{"formula": "magnesia", "sg": "Fm3̄m", "case": "lithium–lithium complex (Li_Mg–Li_Mg), charge 0, spin 1, about D2h symmetry, nucleus: O with 6 Mg at 2.10 to 2.17 Å, 2.77 Å from the atom with the most spin, mean of 2 alike", "xc": "DFT-HSE06", "remark": "HSE06, which gave the structure, may spread the hole too far", "p contribution to the site's PAW-sphere spin magnetisation [electrons]": 0.102}
{"formula": "ZnEt2 adsorbed on GaN(0001), with three F for every four top Ga atoms", "case": "coverage 0.95 per nm², reacted: split into ZnC2H5 (on F) and C2H5 (on Ga), 1 Zn-C bond opened", "xc": "r2SCAN+rVV10", "remark": "not checked against measurements; the slab has an unscreened polarization field; other products may be lower", "energy change on reactive adsorption of the gas-phase molecule (negative if exothermic) [eV]": -3.36}